{"formula": "trigonal Ga2AlAs3", "sg": "P3m1", "xc": "DFT (PBEsol)", "remark": "without LO-TO splitting", "maximum zone-center phonon frequency (no LO-TO splitting) [1/cm]": 364}